A Ni atom occupying a La lattice site in hexagonal La₂O₃ (P3̄m1) (charge +1, spin 2, about Cs symmetry) was studied in HSE06 (remark: a lower, rearranged state exists), where its net spin on all the La atoms equals 0.01 electrons, its net spin on all the Ni atoms equals 2.08 electrons and its net spin on all the O atoms equals 1.91 electrons.